rev-vdW-DF2 run on Ti(HCl)NCl3 adsorbed on N/Ti-terminated TiN(100) (remark: some starts fell apart, so it may be short-lived) finished: internal Ti-N bond length of the adsorbate = 1.75 Å